crystal & space group & case & method & result \\
\hline
Cl3 Dy1 & Cmcm & absolute temperature 600 K & r2SCAN+rVV10 & frequency below which heat is carried (50%) 45 cm-1; frequency below which heat is carried (90%) 128 cm-1 \\
Ga1 Ni1 Ta1 & F4̄3m & - & r2SCAN & electronic permittivity 24.2; ionic permittivity 6.43; refractive index 4.92; birefringence 0.000; reflectance below the gap 0.439; electronic polarisability 9.78 Å³ per formula unit \\
Cu4 Hf1 S4 & I4̄2m & - & r2SCAN & refractive indices for light polarised (across c) 2.780; refractive indices for light polarised (along c) 2.745 \\
Mg1 S1 & P6₃mc & - & r2SCAN & largest shear thickness coupling k2 4.8 %; largest clamped film e31f 0.37 C/m²; largest harvesting figure 2.4 GPa \\